Formula, Space group, System, Functional, Tensile surface stress averaged over directions [N/m]
CsCl-type TiRu (1 0 0) surface, -, "top layer a half-occupied layer of Ru, then Ti", r2SCAN, 3.1
SiSeS (0 1 0) surface, Ima2, "top layer Se, then S", r2SCAN+rVV10, 0.0
Hf₄CuSi₄ (0 1 0) surface, C2/m, "top layer Hf₄CuSi₄, then Hf₄CuSi₄", r2SCAN, 1.9
La₂InSi₂ (1 0 0) surface, Pbam, "top layer a half-occupied layer of La, then Si", r2SCAN, 0.3
UCo (1 1 0) surface, I2₁3, "top layer U, then UCo", r2SCAN, 2.9
SmCoSi2, Cmcm, "(001) surface, ending in SmCoSi2 over SmCoSi2", r2SCAN, 2.0
CaY₄Bi₅ (0 1 1) surface, Immm, "top layer a half-occupied layer of Ca, then Bi", r2SCAN+rVV10, 0.6
ZrRhSn (101̄0) surface, P6̄2m, "top layer Zr, then Rh", r2SCAN, 2.2
YPtAl (0 0 1) surface, Pnma, "top layer Y, then Pt", r2SCAN, 2.1
double perovskite Sr₂MgReO₆ (0 0 1) surface, -, "top layer a half-occupied layer of Sr₂O₂, then MgReO₄", r2SCAN, 0.5
LaRhGe₂ (0 1 0) surface, Cmcm, "top layer Ge, then La", r2SCAN, 0.0
Ag₂Cu(NO₃)₄ (0 1 1) surface, P1̄, "top layer 2 O, then O", r2SCAN, 0.0
Zr5C3N2, R-3m, "(10-110) surface, ending in Zr5C3N2 over Zr5C3N2", r2SCAN, 2.4
La₂TeS₂ (0001) surface, P3̄m1, "top layer S, then La", r2SCAN+rVV10, 2.4
Y₄Se₂S (101̄1) surface, R3̄m, "top layer a half-occupied layer of S, then Y", r2SCAN+rVV10, 0.7
damiaoite (PtIn₂), -, "(1 0 0) surface plane, top layer a half-occupied layer of Pt, then 2 In", r2SCAN, 0.3
Y2RhSi3, P63/mmc, "(10-10) surface, ending in half a plane of Y over Y", r2SCAN, 0.8
MgCd7Te8, F-43m, "(110) surface, ending in half a plane of Cd4Te4 over MgCd3Te4", r2SCAN+rVV10, 0.2
kappa-phase Zr₉Mo₄B (101̄0) surface, -, "top layer 2 Zr, then 2 Zr and B", r2SCAN, 0.8
Mg₃In (0001) surface, P6₃/mmc, "top layer Mg₃In, then Mg₃In", r2SCAN, 0.9
CrSnO₄ (1 1 1̄) surface, P2₁/c, "top layer O, then O and Cr₂Sn₂O₄", r2SCAN, 1.5
YbOs2Si2, I4/mmm, "(103) surface, ending in Os over Si", r2SCAN, 0.8
potassium barium orthophosphate (0 0 1) surface, Pnma, "top layer Ba, then 2 O", r2SCAN, 0.1
La₆P₅F (1 0 1̄) surface, C2/m, "top layer La₆P₅F, then La₆P₅F", r2SCAN+rVV10, 0.7